{"compound": "hydroxylated (101) surface of α-cristobalite SiO2 with 4.9 single silanol groups nm⁻²", "system": "etch step (*O)3SiF + HF(g) + H2O(g) → (*O)2SiF2 + *OH + H2O(g) (HF breaking the Si-O back bond, with H2O as the proton's relay; biaxially strained by +4%), 1.76 nm² supercell", "method": "rev-vdW-DF2//r2SCAN+rVV10", "remark": "not checked against measurements", "co-adsorption energy of both molecules before reaction (negative if bound) [eV]": -1.34, "reaction energy from the separated reactants to the separated products [eV]": -0.20, "overall reaction energy at the most favorable site found, separated reactants to separated products [eV]": -0.40, "energy change from the separated reactants to the products as adsorbed, desorption not included [eV]": -0.81, "ΔE_des of the gaseous product [eV]": 0.61}